Simulation summary

Calculations on an F atom (in a molecule with no bond to the surface; bonded to Cl; F-Cl 1.60 Å) of intact adsorbed ClF3 on fluorinated (-111) facet of m-HfO2 (θ_F = 18.3 nm⁻²) (at a coverage of 0.76/nm²) with r2SCAN on r2SCAN+rVV10 geometries (remark: the surface is metastable, as it has a lower form; partly dissociated, with a bond stretched by over 18%; a bond of the surface opens; less sure, as electrons probably drifted into a level that the hole pulls down) yield a Bader charge of F (with the core hole, counting its charge) of 0.16 e and an adsorbate's gain of Bader electrons with the core hole (which overstates the charge transfer) of 0.39.